[HSE12] Ta4Nb4Mo (I4/mmm): calculated band gap = 0.0 eV
[HSE] KCs2I3(11-20) surface (P-3m1, No. 164), 10.5 Å thick: calculated band gap = 4.4 eV
[v2-sregTM] AlAu (Pnma, No. 62): calculated band gap = 0.0 eV; vs measured: AlAu (phase not stated): band gap = 0 eV (metallic, no gap)
[r²SCAN] HfPd3Al2 (P-3m1), (10-10) surface, 7.7 Å film: calculated band gap = 0.0 eV
[HSE] CuNb2Si2(1 0 0) surface (Immm, No. 71), 5.5 Å thick: calculated band gap = 0.0 eV
[HSE] GaZrSe(1 0 0) surface (P4/nmm, No. 129), 9.1 Å thick: calculated band gap = 0.0 eV
[r²SCAN] RbCsSe (P4/nmm, No. 129): calculated band gap = 2.2 eV
[HSE] GaCuS2 (Fdd2, No. 43): calculated band gap = 2.2 eV; vs measured: GaCuS2 (phase not stated): band gap = 2.4 eV (direct)
[PBEsol+D3(BJ)] Ga2Au3Sr (P6/mmm, No. 191): calculated band gap = 0.0 eV
[GGA-PBEsol] Al3Co(11-20) surface (P-3m1, No. 164), 8.4 Å thick: calculated band gap = 0.0 eV
[HSE] AuSrP(1 0 0) surface (Cmc21, No. 36), 12.0 Å thick: calculated band gap = 1.1 eV
[rev-vdW-DF2] Na2PtSe2 (Cmc21): calculated band gap = 0.8 eV
[HSE12s] ordered W0.5Mo0.5(1 0 0) surface (P4/nmm, No. 129), 6.7 Å thick: calculated band gap = 0.0 eV
[HSE] ordered CuCd0.5Hg1.5GaSe4 (C2, No. 5): calculated band gap = 0.7 eV
[HISS] Sn4ZnCo2(10-11) surface (R-3m, No. 166), 7.2 Å thick: calculated band gap = 0.0 eV
[GGA-PBEsol] GaRuCrV(1 1 0) surface (F-43m, No. 216), 8.4 Å thick (remark: doubtful): calculated band gap = 0.0 eV